HSE06 run on V_O with added H near the a-Hf₀.₅Zr₀.₅O₂/a-SiO₂ interface, 1.2 Å into the a-Hf₀.₅Zr₀.₅O₂ from interface 1 (remark: one site in one model; the passivant doesn't stay bonded at the defect; this method missed its lab check) finished: isotropic Hf-177 hyperfine coupling constant of the atom with the largest spin density, charge state +2 = 242.3 MHz